Calculated properties

| Compound | Symmetry | Case | Theory | on-site magnetic moment of Mn in the 0 charge state, integrated over the PAW sphere [Bohr magnetons] | on-site magnetic moment of Mn in the -1 charge state, integrated over the PAW sphere [Bohr magnetons] | on-site magnetic moment of Mn in the -2 charge state, integrated over the PAW sphere [Bohr magnetons] |
|---|---|---|---|---|---|---|
| Pb2ZrTiO6 | R3m | Mn on Zr's site | DFT (r2SCAN) | 2.79 | 3.66 | 4.41 |